Computed values

GGA-PBEsol predicts that SnSi4Ge5 (I-4m2) has an E_f of 0.05 eV per atom. GGA-PBE gives tetragonal GaP2Sb (P-4m2) an E_f of 0.13 eV per atom. GGA-PBEsol predicts that HfTa2NbC4 (I4/mmm) has an E_f of -0.77 eV per atom. GGA-PBE predicts that hexagonal Mn3Pr10Sb3 (P-62m) has an E_f of -0.27 eV per atom. LDA gives Ge3C (P3m1) an E_f of 0.59 eV per atom. LDA predicts that orthorhombic Si4Ti3Zr (Pmmm) has an E_f of -0.60 eV per atom. GGA-PBEsol gives trigonal N2NbTa (P3m1) (remark: doubtful: it includes the strain energy of another functional's geometry) an E_f of -0.91 eV per atom. r²SCAN predicts that trigonal Mo2ReS8Ti (P3m1) (remark: doubtful: it includes the strain energy of another functional's geometry) has an E_f of -0.90 eV per atom. GGA-PBE gives Mo2Ru3 (P-3m1) (remark: doubtful: it includes the strain energy of another functional's geometry) an E_f of 0.14 eV per atom. GGA-PBE predicts that orthorhombic Hf3N2Zr (Immm) has an E_f of -1.21 eV per atom. GGA-PBE predicts that hexagonal Si3TmV (P63/mmc) has an E_f of -0.50 eV per atom. r²SCAN predicts that monoclinic Mo3S6Se2Ta (Pm) (remark: doubtful: it includes the strain energy of another functional's geometry) has an E_f of -0.96 eV per atom. In the lab, Al2O5Si (sillimanite, Pnma) shows a formation enthalpy of -3.3342 eV/atom (298.15 K). r²SCAN predicts that orthorhombic Al2O5Si (Cmcm) has an E_f of -3.15 eV per atom. GGA-PBE predicts that hexagonal SeTe2Y2 (P-6m2) has an E_f of -1.38 eV per atom. PBE+D3(BJ) predicts that trigonal Bi3OTe2 (P-3m1) has an E_f of -0.32 eV per atom. r²SCAN gives trigonal CWZr (P3m1) (remark: doubtful: it includes the strain energy of another functional's geometry) an E_f of -0.40 eV per atom.